InGaZnO4 (amorphous, quench rate = 270 K/ps), In atom (bonded to 6 O; 2.70 Å from the defect) at an O vacancy holding two H (charge +2; as one H on metal and a hydroxyl; the missing O was bonded to 1 In, 1 Ga and 2 Zn; nearest metals Ga at 1.8 Å, Zn at 2.1 Å, In at 2.3 Å, Zn at 2.5 Å and Zn at 3.3 Å) / r²SCAN (remark: such values missed their lab check, which had only other elements; a learned potential made the glass) / indium-115 quadrupolar coupling C_Q 248 MHz / η (EFG) 0.35
a-In–Ga–Zn–O with cation ratio In:Ga:Zn = 1:2:1, In atom (bonded to 5 O; 3.96 Å from the defect) at an O vacancy (charge 0; the missing O was bonded to 1 In, 2 Ga and 1 Zn; nearest metals Ga at 1.6 Å, In at 1.7 Å, Ga at 2.5 Å, Zn at 2.6 Å and In at 3.8 Å) / r²SCAN (remark: such values missed their lab check, which had only other elements; a learned potential made the glass) / indium-115 quadrupolar coupling C_Q -301 MHz / η (EFG) 0.13
a-In–Ga–Zn–O with cation ratio In:Ga:Zn = 2:1:1, In atom (bonded to 6 O; 3.67 Å from the defect) at an O vacancy holding one H (charge -1; as H on metal; the missing O was bonded to 2 In and 2 Zn; nearest metals Zn at 1.5 Å, In at 2.1 Å, In at 2.2 Å, Zn at 2.4 Å and In at 3.4 Å) / r²SCAN (remark: such values missed their lab check, which had only other elements; a learned potential made the glass; it may ionize in a larger cell; metals trap two of the electrons, and in HSE06 such forms are almost never as stable as charge +1; the sign means little, as η is near 1) / indium-115 quadrupolar coupling C_Q 179 MHz / η (EFG) 0.93
amorphous In-Ga-O with In:Ga = 1:1, In atom (bonded to 5 O; 3.55 Å from the defect) at interstitial H (charge -1; as H on metal; nearest metals Ga at 1.8 Å, In at 2.0 Å, In at 2.7 Å, In at 3.1 Å and In at 3.4 Å) / r²SCAN (remark: such values missed their lab check, which had only other elements; a learned potential made the glass; usually not the lowest form at this charge; includes a lasting rearrangement of the glass) / indium-115 quadrupolar coupling C_Q -215 MHz / η (EFG) 0.58
a-In2O3, In atom (bonded to 6 O at 2.08 to 2.27 Å), melt-quench model no. 2, without defects / r²SCAN (remark: such values missed their lab check, which had only other elements; a learned potential made the glass) / indium-115 quadrupolar coupling C_Q 204 MHz / η (EFG) 0.69
a-In–Ga–Zn–O with cation ratio In:Ga:Zn = 2:1:2, In atom (bonded to 6 O; to 5 O without the defect; 3.35 Å from the defect) at interstitial H (charge -1; as a hydroxyl; nearest metals Ga at 2.3 Å, In at 2.4 Å, In at 2.6 Å, Zn at 2.7 Å and In at 2.9 Å) / r²SCAN (remark: such values missed their lab check, which had only other elements; a learned potential made the glass; metals trap two of the electrons, and in HSE06 such forms are almost never as stable as charge +1) / indium-115 quadrupolar coupling C_Q -280 MHz / η (EFG) 0.79
a-In–Ga–Zn–O with cation ratio In:Ga:Zn = 3:1:1, In atom (bonded to 6 O; to 5 O without the defect; 2.98 Å from the defect) at interstitial H (charge -1; as a hydroxyl; nearest metals Zn at 2.5 Å, Ga at 2.5 Å, Zn at 2.5 Å, In at 2.6 Å and In at 2.8 Å) / r²SCAN (remark: such values missed their lab check, which had only other elements; a learned potential made the glass; it may ionize in a larger cell; metals trap two of the electrons, and in HSE06 such forms are almost never as stable as charge +1; includes a lasting rearrangement of the glass) / indium-115 quadrupolar coupling C_Q -251 MHz / η (EFG) 0.83
amorphous In-Ga-Zn oxide (In:Ga:Zn = 1:3:6), In atom (with a share of the trapped electrons; neighbours O at 2.17, 2.17, 2.18 and 2.35 Å; nearest metal Zn at 2.91 Å; 5.68 Å from the defect) at interstitial H (charge -1; as a hydroxyl; nearest metals Ga at 2.3 Å, Zn at 2.4 Å, Zn at 2.7 Å, Zn at 2.8 Å and In at 3.0 Å) / HSE06 on r2SCAN geometries (remark: such values missed their lab check, which had only other elements; a learned potential made the glass; metals trap two of the electrons, and in HSE06 such forms are almost never as stable as charge +1; the sign means little, as η is near 1) / indium-115 quadrupolar coupling C_Q -187 MHz / η (EFG) 0.98
a-In–Ga–Zn–O with cation ratio In:Ga:Zn = 2:2:1, In atom (bonded to 6 O at 2.14 to 2.30 Å), melt-quench model no. 1, without defects / LAK on r2SCAN geometries (remark: such values missed their lab check, which had only other elements; a learned potential made the glass) / indium-115 quadrupolar coupling C_Q 135 MHz
amorphous In-Ga-Zn oxide (In:Ga:Zn = 10:1:1), In atom (bonded to 5 O; 3.83 Å from the defect) at an O vacancy holding one H (charge +1; as H on metal; the missing O was bonded to 2 In and 1 Ga; nearest metals Ga at 2.0 Å, In at 2.4 Å, In at 2.7 Å, In at 3.1 Å and In at 3.3 Å) / HSE06 on r2SCAN geometries (remark: such values missed their lab check, which had only other elements; a learned potential made the glass; the sign means little, as η is near 1) / indium-115 quadrupolar coupling C_Q -95 MHz
amorphous In-Ga-Zn oxide (In:Ga:Zn = 5:1:6), In atom (bonded to 5 O; 3.53 Å from the defect) at an O vacancy holding one H (charge -1; as H on metal; the missing O was bonded to 2 In and 2 Zn; nearest metals Zn at 1.8 Å, In at 2.0 Å, Zn at 2.3 Å, In at 2.7 Å and In at 3.7 Å) / HSE06 on r2SCAN geometries (remark: such values missed their lab check, which had only other elements; a learned potential made the glass; it may ionize in a larger cell; metals trap two of the electrons, and in HSE06 such forms are almost never as stable as charge +1) / indium-115 quadrupolar coupling C_Q 233 MHz
a-In–Ga–Zn–O with cation ratio In:Ga:Zn = 5:1:3, In atom (bonded to 6 O at 2.09 to 2.30 Å), melt-quench model no. 3, without defects / r²SCAN (remark: such values missed their lab check, which had only other elements; a learned potential made the glass) / indium-115 quadrupolar coupling C_Q -196 MHz / η (EFG) 0.63
amorphous In-Ga-O with In:Ga = 3:1, In atom (bonded to 4 O; to 5 O without the defect; 2.26 Å from the defect) at an O vacancy (charge 0; the missing O was bonded to 3 In; nearest metals In at 1.8 Å, In at 2.2 Å, In at 2.3 Å, In at 2.8 Å and Ga at 3.8 Å) / HSE06 on r2SCAN geometries (remark: such values missed their lab check, which had only other elements; a learned potential made the glass) / indium-115 quadrupolar coupling C_Q 252 MHz
amorphous In-Ga-Zn oxide (In:Ga:Zn = 4:1:1), In atom (bonded to 5 O; 3.62 Å from the defect) at an O vacancy holding one H (charge +1; as H on metal; the missing O was bonded to 1 In and 2 Ga; nearest metals Ga at 1.8 Å, In at 2.3 Å, Ga at 2.7 Å, In at 3.6 Å and In at 3.6 Å) / LAK on r2SCAN geometries (remark: such values missed their lab check, which had only other elements; a learned potential made the glass; the sign means little, as η is near 1) / indium-115 quadrupolar coupling C_Q 328 MHz
amorphous In-Ga oxide (In:Ga = 1:2), In atom (bonded to 6 O; to 5 O without the defect; 3.79 Å from the defect) at interstitial H (charge -1; as H on metal; nearest metals Ga at 1.5 Å, Ga at 2.2 Å, Ga at 2.8 Å, Ga at 3.1 Å and Ga at 3.7 Å) / LAK on r2SCAN geometries (remark: such values missed their lab check, which had only other elements; a learned potential made the glass; usually not the lowest form at this charge; includes a lasting rearrangement of the glass) / indium-115 quadrupolar coupling C_Q -224 MHz
amorphous In-Ga-O with In:Ga = 2:1, In atom (bonded to 5 O; 3.13 Å from the defect) at interstitial H (charge +1; as a hydroxyl; nearest metals Ga at 2.3 Å, Ga at 2.5 Å, In at 2.7 Å, In at 3.1 Å and In at 3.3 Å) / r²SCAN (remark: such values missed their lab check, which had only other elements; a learned potential made the glass; includes a lasting rearrangement of the glass) / indium-115 quadrupolar coupling C_Q 135 MHz / η (EFG) 0.51
amorphous In-Zn-O with In:Zn = 1:3, In atom (bonded to 5 O; to 6 O without the defect; 2.67 Å from the defect) at an O vacancy (charge +2; the missing O was bonded to 3 In and 1 Zn; nearest metals Zn at 1.7 Å, In at 2.6 Å, In at 2.7 Å, In at 2.8 Å and Zn at 3.2 Å) / HSE06 on r2SCAN geometries (remark: such values missed their lab check, which had only other elements; a learned potential made the glass; includes a lasting rearrangement of the glass) / indium-115 quadrupolar coupling C_Q 184 MHz
a-In–Ga–Zn–O with cation ratio In:Ga:Zn = 3:1:2, In atom (with a share of the trapped electrons; neighbours O at 2.11, 2.19, 2.27 and 2.34 Å; nearest metal Zn at 2.88 Å; 1.99 Å from the defect) at an O vacancy (charge 0; the missing O was bonded to 2 In and 2 Zn; nearest metals Zn at 1.7 Å, In at 2.0 Å, Zn at 2.3 Å, In at 2.5 Å and In at 3.2 Å) / r²SCAN (remark: such values missed their lab check, which had only other elements; a learned potential made the glass; it may ionize in a larger cell) / indium-115 quadrupolar coupling C_Q -217 MHz / η (EFG) 0.35
a-In–Ga–Zn–O with cation ratio In:Ga:Zn = 3:2:1, In atom (bonded to 6 O; 3.52 Å from the defect) at interstitial H (charge -1; as a hydroxyl; nearest metals Ga at 2.4 Å, Zn at 2.6 Å, In at 2.7 Å, Ga at 2.8 Å and In at 2.9 Å) / HSE06 on r2SCAN geometries (remark: such values missed their lab check, which had only other elements; a learned potential made the glass; it may ionize in a larger cell; metals trap two of the electrons, and in HSE06 such forms are almost never as stable as charge +1; the sign means little, as η is near 1) / indium-115 quadrupolar coupling C_Q -288 MHz
amorphous In-Zn oxide (In:Zn = 1:1), In atom (bonded to 5 O; 3.66 Å from the defect) at an O vacancy holding one H (charge +1; as H on metal; the missing O was bonded to 1 In and 3 Zn; nearest metals Zn at 1.7 Å, In at 2.2 Å, Zn at 2.4 Å, Zn at 2.5 Å and In at 3.3 Å) / LAK on r2SCAN geometries (remark: such values missed their lab check, which had only other elements; a learned potential made the glass) / indium-115 quadrupolar coupling C_Q -111 MHz
a-In–Ga–Zn–O with cation ratio In:Ga:Zn = 4:2:3, In atom (bonded to 6 O; 2.71 Å from the defect) at interstitial H (charge +1; as a hydroxyl; nearest metals Zn at 2.4 Å, Zn at 2.5 Å, Ga at 2.6 Å, In at 2.7 Å and In at 2.8 Å) / HSE06 on r2SCAN geometries (remark: such values missed their lab check, which had only other elements; a learned potential made the glass) / indium-115 quadrupolar coupling C_Q 252 MHz
a-In–Ga–Zn–O with cation ratio In:Ga:Zn = 1:4:1, In atom (with a share of the trapped electrons; neighbours O at 2.13, 2.24 and 2.24 Å; nearest metal In at 2.82 Å; 2.6 Å from the defect) at interstitial H (charge -1; as a hydroxyl; nearest metals Ga at 2.4 Å, Ga at 2.5 Å, In at 2.6 Å, Ga at 2.7 Å and In at 2.9 Å) / LAK on r2SCAN geometries (remark: such values missed their lab check, which had only other elements; a learned potential made the glass; metals trap two of the electrons, and in HSE06 such forms are almost never as stable as charge +1; includes a lasting rearrangement of the glass) / indium-115 quadrupolar coupling C_Q -363 MHz / η (EFG) 0.35